Calculated properties

With r²SCAN, we obtain for the (101) tetragonal Ru₂ZnAl₃ surface in #123 (11.7 Å film) an average nearest-neighbor distance ⟨dNN⟩ of 2.514 Å, a film thickness t from the outermost nuclear positions of 10.93 Å and a min. internuclear distance of 2.466 Å. With r²SCAN, we obtain for the (110) surface of WMo2Cr in P4/mmm (4.3 Å film) an average nearest-neighbor distance ⟨dNN⟩ of 2.453 Å, a film thickness t from the outermost nuclear positions of 2.067 Å and a min. internuclear distance of 2.416 Å. Calculations on the (100) tetragonal CaRhGa₃ surface in #107 (12.6 Å film) with r²SCAN yield an average nearest-neighbor distance ⟨dNN⟩ of 2.575 Å and a min. internuclear distance of 2.346 Å. Calculations on the (110) monoclinic Ta₂WMo₆ surface in #12 (8.4 Å film) with r²SCAN yield an average nearest-neighbor distance ⟨dNN⟩ of 2.597 Å, a film thickness t from the outermost nuclear positions of 7.559 Å and a min. internuclear distance of 2.463 Å. Calculations on the (010) monoclinic NiCu₅Al₄ surface in #8 (6.1 Å film) with r²SCAN yield an average nearest-neighbor distance ⟨dNN⟩ of 2.419 Å, a film thickness t from the outermost nuclear positions of 4.341 Å and a min. internuclear distance of 2.341 Å. Calculations on the (110) tetragonal Ni₃AuZn₂ surface in #123 (5.9 Å film) with r²SCAN yield an average nearest-neighbor distance ⟨dNN⟩ of 2.446 Å, a film thickness t from the outermost nuclear positions of 4.176 Å and a min. internuclear distance of 2.356 Å. With HSE06+D3, we obtain for a sheet of ScI3 in R-3 (1 layer) an average nearest-neighbor distance ⟨dNN⟩ of 2.885 Å, a thickness between the outermost atoms of 3.350 Å and an a-axis length of 7.264 Å. With r²SCAN, we obtain for the (110) orthorhombic TaSi₂C₃ surface in #36 (4.9 Å film) an average nearest-neighbor distance ⟨dNN⟩ of 1.846 Å, a film thickness t from the outermost nuclear positions of 3.430 Å and a min. internuclear distance of 1.799 Å. Calculations on the (100) tetragonal HfRhPtIn surface in #119 (4.2 Å film) with r²SCAN yield an average nearest-neighbor distance ⟨dNN⟩ of 2.734 Å, a film thickness t from the outermost nuclear positions of 2.845 Å and a min. internuclear distance of 2.643 Å. Calculations on orthorhombic ordered BaHf₀.₅Zr₀.₅F₆ in #21 with HSE (remark: doubtful: two programs disagree under PBEsol) yield an average nearest-neighbor distance ⟨dNN⟩ of 2.145 Å. With r²SCAN, we obtain for the (10-10) surface of LaScCu4 in P6/mmm (11.0 Å film) an average nearest-neighbor distance ⟨dNN⟩ of 2.587 Å, a film thickness t from the outermost nuclear positions of 9.646 Å and a min. internuclear distance of 2.394 Å. Calculations on the (110) tetragonal TaPt₈ surface in #139 (11.8 Å film) with r²SCAN yield an average nearest-neighbor distance ⟨dNN⟩ of 2.706 Å, a film thickness t from the outermost nuclear positions of 9.816 Å and a min. internuclear distance of 2.664 Å. With r²SCAN, we obtain for the (110) surface of Co2PtNiAl2 in P4mm (5.9 Å film) an average nearest-neighbor distance ⟨dNN⟩ of 2.443 Å, a film thickness t from the outermost nuclear positions of 4.219 Å and a min. internuclear distance of 2.369 Å. With HSE, we obtain for the (110) orthorhombic ScInZnSe₃ surface in #63 (7.5 Å film) an average nearest-neighbor distance ⟨dNN⟩ of 2.545 Å, a film thickness t from the outermost nuclear positions of 6.606 Å and a min. internuclear distance of 2.322 Å. Calculations on the (10-10) surface of Hf2TiAl3 in P63/mmc (13.9 Å film) with r²SCAN yield an average nearest-neighbor distance ⟨dNN⟩ of 2.751 Å, a film thickness t from the outermost nuclear positions of 12.85 Å and a min. internuclear distance of 2.559 Å. With HSE, we obtain for the (100) tetragonal ordered PbS₀.₅Se₀.₅ surface in #129 (13.0 Å film) an average nearest-neighbor distance ⟨dNN⟩ of 2.811 Å, a film thickness t from the outermost nuclear positions of 11.00 Å and a min. internuclear distance of 2.730 Å. Calculations on a free-standing 2D crystal of rhombohedral MgSnGe₂O₆ in #146 (2 layers) with r2SCAN+rVV10 yield an average nearest-neighbor distance ⟨dNN⟩ of 1.915 Å, a thickness between the outermost atoms of 10.11 Å and a mean spacing of neighbouring layers of 6.545 Å. Calculations on a slab model of the (100) surface of Hf₃Si (about 11 Å thick, with Mn for the outermost Hf) with GGA-PBEsol yield an average nearest-neighbor distance ⟨dNN⟩ of 2.656 Å, a thickness between the outermost atoms of 9.831 Å and a substituent–host NN distance in the slab of 2.490 Å. With GGA-PBEsol, we obtain for the (101) tetragonal WCo₃Al₂ surface in #123 (10.5 Å film) an average nearest-neighbor distance ⟨dNN⟩ of 2.422 Å, a film thickness t from the outermost nuclear positions of 9.689 Å and a min. internuclear distance of 2.368 Å. With GGA-PBEsol, we obtain for a (101) film of Sr2Ag2In (about 9 Å thick (on the ordered crystal's own axes), with Ba for the outermost Sr) an average nearest-neighbor distance ⟨dNN⟩ of 2.934 Å, a thickness between the outermost atoms of 9.253 Å and a substituent–host NN distance in the slab of 3.071 Å. Calculations on the (001) surface of ZrCo4Ge6 in I-42m (8.5 Å film) with r²SCAN yield an average nearest-neighbor distance ⟨dNN⟩ of 2.345 Å, a film thickness t from the outermost nuclear positions of 8.070 Å and a min. internuclear distance of 2.264 Å. With r²SCAN, we obtain for the (11-20) surface of Ga5N2P2Sb in R3m (3.6 Å film) an average nearest-neighbor distance ⟨dNN⟩ of 2.059 Å, a film thickness t from the outermost nuclear positions of 3.207 Å and a min. internuclear distance of 1.857 Å. With HSE, we obtain for the (001) orthorhombic InI₂ surface in #52 (11.0 Å film) an average nearest-neighbor distance ⟨dNN⟩ of 2.845 Å, a film thickness t from the outermost nuclear positions of 10.32 Å and a min. internuclear distance of 2.727 Å. With HSE, we obtain for the (100) tetragonal FrRb₂TaTe₄ surface in #121 (8.7 Å film) an average nearest-neighbor distance ⟨dNN⟩ of 3.029 Å, a film thickness t from the outermost nuclear positions of 7.983 Å and a min. internuclear distance of 2.587 Å.